[DFT (PBEsol)] cotunnite-type CaH2 (Pnma), La substituting for Ca, 1 in 8: substitution energy = 0.74 eV
[rev-vdW-DF2] Mg5Zn2O7 (C2/m), In substituting for Zn, 1 in 6 (remark: doubtful: it includes the strain energy of another functional's geometry): substitution energy = 2.11 eV
[SevenNet-0 (machine-learned potential)] LaYAl2O6 (#44), lead substitutional on aluminum (Pb_Al), substituted fraction x = 1/8: substitution energy = 8.29 eV
[PET-OMat-S (machine-learned potential)] Ti3CN2 (#12), hafnium substitutional on titanium (Hf_Ti) (site 1 of 2), substituted fraction x = 1/15: substitution energy = 0.07 eV
[PET-OMat-S (machine-learned potential)] CdSb-type zinc monoantimonide, germanium substitutional on antimony (Ge_Sb), substituted fraction x = 1/16: substitution energy = 0.53 eV
[rev-vdW-DF2] WGeSi (#107), zinc substitutional on germanium (Zn_Ge), substituted fraction x = 1/9 (remark: doubtful: it includes the strain energy of another functional's geometry): substitution energy = -0.02 eV
[DFT (PBE)] Ca2HfZrS6 (#146), phosphorus substitutional on sulfur (P_S) (site 2 of 2), substituted fraction x = 1/18: substitution energy = 2.59 eV
[DFT (PBE)] WReO6 (#123), chlorine substitutional on oxygen (Cl_O) (next to 2 Re), substituted fraction x = 1/24 (remark: doubtful): substitution energy = 2.10 eV
[MACE-MPA-0 (machine-learned potential)] AuCuSb2 (#164), silver substitutional on copper (Ag_Cu), substituted fraction x = 1/9: substitution energy = 0.22 eV
[r2SCAN meta-GGA] SiGe5N8 (#6), carbon substitutional on nitrogen (C_N) (site 1 of 8), substituted fraction x = 1/16: substitution energy = 2.85 eV
[RPBE] MgZnO2 (#156), indium substitutional on zinc (In_Zn) (site 1 of 2), substituted fraction x = 1/8 (remark: doubtful: it includes the strain energy of another functional's geometry): substitution energy = 1.27 eV
[PET-OMAD-S (machine-learned potential)] epsilon-tantalum(III) nitride (#189), niobium substitutional on tantalum (Nb_Ta) (3-fold site), substituted fraction x = 1/18: substitution energy = -0.01 eV